Simulation summary

According to HSE06 hybrid DFT, the (100) surface of La4In2O (I4/mmm) (7.3 Å film) (remark: doubtful: it includes the strain energy of another functional's geometry) has a surface formation energy of 0.90 J m-2.

At the r2SCAN+D3(BJ) level, a neutral zinc-on-mercury antisite (site 2 of 2) in Cd5Hg2ZnS8 (#8) (supercell size: 48 atoms, reference: pure elements) (remark: doubtful: it includes the strain energy of another functional's geometry) shows a defect formation energy of -1.34 eV.

According to PET-OMAD-S (machine-learned potential), Zn4SSe2Te (#38) has a bulk modulus K of 60 GPa.

At the HSE06 hybrid DFT level, substitutional platinum on the nickel site (site 1 of 3) in Ni7Sn (#187) (1/21 substitution) shows a DOS within ~0.4 eV of E_F of 0.341 states/eV per atom, a spin polarization near the Fermi level of -22.82 %, a total magnetic moment per cell of 14.72 Bohr magnetons and a maximum local spin moment of 0.909 Bohr magnetons.

At the HSE06 hybrid DFT level, the (11-20) surface of YScCS (#186) (3.5 Å thick film) shows a theoretical E_gap of 2.03 eV.

At the TASK level, In4GaP4As (Imm2) shows a reciprocal of the direction-averaged inverse hole effective mass of 0.212 m_0.

According to DFT-LDA, Ca3Y (#129) (remark: doubtful: it includes the strain energy of another functional's geometry) has a formation energy of 0.07 eV atom⁻¹.

According to HISS, a sheet of InGeS3 (P-31m) (4 layers) has a theoretical minimum vertical band gap of 3.173 eV.

At the rev-vdW-DF2 level, BiPTe3 (#12) shows a mean atomic volume of 30.9 Å3/atom.

According to r2SCAN meta-GGA, a neutral zinc monovacancy in BaCa2ZnSe4 (#63) (supercell size: 32 atoms, reference: pure elements) has a defect formation energy of 3.50 eV.

At the r2SCAN meta-GGA level, a neutral titanium-on-vanadium antisite (site 2 of 2) in V2Ti2MoC5 (#160) (supercell size: 40 atoms, reference: pure elements) shows a defect formation energy of -1.00 eV.

At the HSE06 hybrid DFT level, a neutral niobium monovacancy (site 3 of 3) in TaNbCN (#156) (supercell size: 48 atoms) shows a DOS within ~0.4 eV of E_F of 0.283 states/eV per atom.

According to HSE06 hybrid DFT, the (10-10) surface of ruthenium monoboride (#194) (7.4 Å thick film) has a DOS within ~0.2 eV of E_F of 0.335 states/eV per atom.

At the HSE06 hybrid DFT level, Mg2Ni3O8 (C2/m) shows a unit-cell parameter a of 9.910 Å, a lattice parameter b of 5.558 Å and a length of lattice vector c of 4.729 Å.

According to WC, the (010) surface of HgZn2SSe2 (#8) (8.0 Å thick film) has an ionisation energy of 5.70 eV.

At the r2SCAN meta-GGA level, a sheet of MoVSe2Te2 (Pm) (3 layers) shows a total magnetic moment per atom of 0.15 μB per atom.

At the PET-OMat-S (machine-learned potential) level, half-Heusler TaCoSn (F-43m) shows a softest optical mode frequency at q = 0 (negative if unstable) of 173.1 1/cm.

At the DFT (PBEsol) level, a neutral vanadium-on-strontium antisite in SrAlVO5 (#15) (supercell size: 32 atoms, reference: pure elements) shows a defect formation energy of 4.38 eV.

According to HSE06 hybrid DFT, a neutral titanium-on-cobalt antisite in Ti2CrCo (#123) (supercell size: 32 atoms, reference: pure elements) (remark: doubtful: it includes the strain energy of another functional's geometry) has a defect formation energy of 1.28 eV.

At the r2SCAN+D3(BJ) level, the (0001) surface of RhZn2Ga (P63/mmc) (15.8 Å film) shows a surface formation energy of 1.47 J m-2.

According to r2SCAN+SOC, the (110) surface of Sc2ZrPd (P4/mmm) (4.6 Å film) has a WF of 3.33 eV.

At the r2SCAN meta-GGA level, the (010) surface of BaYCuSe3 (#11) (8.2 Å thick film) shows a surface formation energy of 0.66 J m-2.

According to DFT-LDA, Br substituting for Se (site 2 of 2) in Zn4SSeTe2 (R3m) (1 in 6) (remark: doubtful: it includes the strain energy of another functional's geometry) has a substitution energy of 0.97 eV.

According to HSE06 hybrid DFT, FeRuPd6Ni4 (#12) has a total magnetic moment per atom of 1.00 μB per atom.